At the r2SCAN meta-GGA level, neutral antisite Ag on the Li sublattice (Ag_Li) in AgRaLiAs2 [I-4m2] (25-atom supercell) (remark: doubtful: the average over energy may be far from the value at the Fermi level itself, and can even change the other way) shows a density of electronic states g(E) within roughly 0.4 eV on either side of the Fermi level of 0.203 states/eV per atom.

At the r2SCAN meta-GGA level, a neutral vacant Br site (Va_Br) in ordered LiCl0.5Br0.5 [P-4m2] (32-atom supercell) shows a mean radial displacement of the defect's first coordination shell (positive outward) of -0.181 Å and a largest atomic shift in the host crystal of 0.183 Å.

At the r2SCAN meta-GGA level, Al5S8 [F-43m] shows a cell length a of 9.884 Å, a crystallographic density D_x of 2.693 g cm⁻³, a mean nearest-neighbor separation of 2.326 Å and a min. internuclear distance of 2.284 Å.

According to r2SCAN meta-GGA, Pb incorporated on the Al sublattice (Pb_Al) in AlAg2Pd3 [C2/m] (site fraction 1/6) has a cell length a of 4.232 Å, a lattice constant b of 12.69 Å, a cell length c of 7.025 Å, a ⟨d_NN⟩ (dopant site, 12-fold coordination) of 2.851 Å and a relative change in volume per atom of 2.011 %.

According to DFT (PBEsol), neutral antisite As on the Al sublattice (As_Al) (site 2 of 5) in Al5Ga2P5As2 [Cm] (28-atom supercell, referenced to the pure elements) has a formation energy of 2.6 eV.

At the r2SCAN+D3(BJ) level, a neutral Te self-interstitial (Te_i) in ordered HfSe1.25Te0.75 [Pm] (24-atom supercell, referenced to the pure elements) shows a formation energy of 2.7 eV.

At the HISS level, TlPS3(110) [Immm] (10.2 Å thick film) shows a computed direct gap E_g,dir of 3.436 eV.

According to WC, AgTeSe4(110) [P2/c] (4.0 Å thick film) has a density of electronic states g(E) within roughly 0.2 eV on either side of the Fermi level of 0.276 states/eV per atom.

At the HSE06 hybrid DFT level, Ti5W [Cmmm] shows a density of electronic states g(E) within roughly 0.4 eV on either side of the Fermi level of 0.815 states/eV per atom.

At the r2SCAN meta-GGA level, neutral antisite Ta on the Fe sublattice (Ta_Fe) in FeTaAs [Pnma] (24-atom supercell) shows a mean radial displacement of the defect's first coordination shell (positive outward) of 0.161 Å and a largest atomic shift in the host crystal of 0.177 Å.

According to r2SCAN meta-GGA, Cu3Ni2Y2(100) [C2/m] (8.8 Å thick film) has a work function of 3.0 eV.

According to MS-B86bl, ordered Hg0.6Zn0.4Te(010) [Imm2] (11.2 Å thick film) (remark: doubtful: it includes the strain energy of another functional's geometry) has a surface formation energy of 0.1 J/m2.

According to TPSS, GaIn2P2As(100) [I-4m2] (8.2 Å thick film) has a computed electronic band gap of 1.1 eV.

At the SCAN+rVV10 level, a nanosheet of Ni2NbTe2Se [P2_1/m] (2 monolayers) shows a work function of 4.8 eV.

According to HISS, a (010)-oriented film of AlGa2Ru3 (slab thickness ca. 13 Å, Miller indices {110} referred to the underlying cubic lattice) has a computed electronic band gap of 0.0 eV.

At the r2SCAN meta-GGA level, WRaF6(11-20) [R-3m] (3.8 Å thick film) shows a density of electronic states g(E) within roughly 0.2 eV on either side of the Fermi level of 1.606 states/eV per atom.

According to PET-MAD-S 1.6 (machine-learned potential), Cs4SrCaMg2Bi4 [I-42m] has a V/N of 43 A^3/atom.

At the HISS level, the (110) surface of NbCoGe [F-43m] (14.0 Å film) shows a computed direct gap E_g,dir of 0.556 eV.

At the HSE06 hybrid DFT level, Cu2BaSi(11-20) [P6_3/mmc] (10.3 Å thick film) (remark: doubtful) shows a density of electronic states g(E) within roughly 0.2 eV on either side of the Fermi level of 0.194 states/eV per atom.

According to HSE06 hybrid DFT, Sn incorporated on the As sublattice (Sn_As) in RhFeSrAs2 [I-4m2] (Sn doping level: 25%) (remark: doubtful: it relaxed to a cell whose proportions differ from the given one's by over 8%) has a density of electronic states g(E) within roughly 0.4 eV on either side of the Fermi level of 0.264 states/eV per atom.

At the BEEF-vdW level, Al5Rh4Ru(110) [P4/mmm] (4.2 Å thick film) shows a work function of 5.0 eV.

At the PBEsol+D3(BJ) level, Sn substituting for Ga in InGa3PSb3 [R3m] (1 in 12) (remark: doubtful: it includes the strain energy of another functional's geometry) shows a substitutional energy of 0.9 eV.

According to r2SCAN meta-GGA, Cu2TeSe3 [Cc] has a cell length a of 6.773 Å, a lattice constant b of 11.56 Å, a cell length c of 7.582 Å, a crystallographic density D_x of 5.832 g cm⁻³, a mean nearest-neighbor separation of 2.425 Å and an angle between the a and c axes of the conventional cell of 109.4 deg.

At the r2SCAN+SOC level, WHf2Si2(100) [P4/mbm] (9.9 Å thick film) shows a work function of 4.1 eV.

At the MS-PBEl level, SnZnAgNaS4 [I-4] shows a conduction-band effective mass of 0.23 m0.

According to HISS, PdRb2H4(100) [P4_2/mnm] (11.6 Å thick film) (remark: doubtful: it includes the strain energy of another functional's geometry) has a surface formation energy of 0.2 J/m2.

According to SOGGA, a neutral vacant Ni site (Va_Ni) (12-fold site) in Ni2TiHfSi2 [Pmn2_1] (24-atom supercell, referenced to the pure elements) (remark: doubtful: it includes the strain energy of another functional's geometry) has a formation energy of 2.7 eV.

At the PET-MAD-S 1.6 (machine-learned potential) level, PbSn3Ba2Te6 [Cm] shows a Voigt–Reuss–Hill shear modulus of 20.22 GPa, a VRH Young's modulus of 51.09 GPa, a largest normal-mode wavenumber at the simulation cell's Brillouin-zone center of 125.9 1/cm, a mixing energy relative to BaPb2Te3 and BaSn2Te3 in the P-3m1 structure of 1.480 meV atom⁻¹, a Poisson's ratio ν_H in the Hill approximation of 0.263 and a polycrystalline P-wave velocity of 3.221 km s⁻¹.

At the r2SCAN+SOC level, Au incorporated on the Hg sublattice (Au_Hg) in Hg2Ba [Imma] (site fraction 1/16) shows a density of electronic states g(E) within roughly 0.4 eV on either side of the Fermi level of 0.662 states/eV per atom.

At the r2SCAN meta-GGA level, MgSrBaAs2(100) [Cmc2_1] (4.5 Å thick film) shows a conduction band minimum below the vacuum level of 1.4 eV.

At the r2SCAN meta-GGA level, a neutral Cl vacancy in Fr2MoCl6 [Fm-3m] (36-atom cell) (remark: doubtful: the cells may differ in a second way, such as a distortion that only some of them made, so their differences needn't come from the stated change) shows a density of electronic states g(E) within roughly 0.4 eV on either side of the Fermi level of 0.328 states/eV per atom.

At the HISS+SOC level, a nanosheet of PbGeI4 [C2/m] (2 monolayers) shows a conduction band minimum below the vacuum level of 4.1 eV.